Formula; Case; Method; Remark; Result
monoclinic HfO2; silicon substituting for hafnium paired with tantalum substituting for hafnium, charge 0, spin 1/2, about C1 symmetry, nucleus: Ta with 7 O at 1.97 to 2.24 Å, part of the defect, 4.0 Å from the atom with the most spin; r2SCAN on HSE06 geometries; "transition-metal guests' couplings missed their lab check; the isotropic part lacks core polarization; in a test radical the isotropic part was over 25% off the all-electron value"; ¹⁸¹Ta anisotropic hyperfine parameter b (A∥ = a + 2b) 1.31 MHz
cubic diamond (C); substitutional indium dopant, spin-polarized, total moment 1 μB at charge state 0 and 0 μB at charge state -1; HSE06 hybrid DFT; such values missed their lab check; "Franck–Condon relaxation energy in charge state 0 after a vertical transition from charge state -1 0.17 eV; Huang–Rhys factor for lattice relaxation after the charge-state change -1 → 0, evaluated in charge state 0 2.3; effective vibrational quantum ħΩ at charge 0 along the generalized coordinate Q between charge states 0 and -1 76 meV; Franck–Condon relaxation energy in charge state -1 after a vertical transition from charge state 0 0.18 eV; Huang–Rhys factor for lattice relaxation after the charge-state change 0 → -1, evaluated in charge state -1 2.3; effective vibrational quantum ħΩ at charge -1 along the generalized coordinate Q between charge states 0 and -1 82 meV"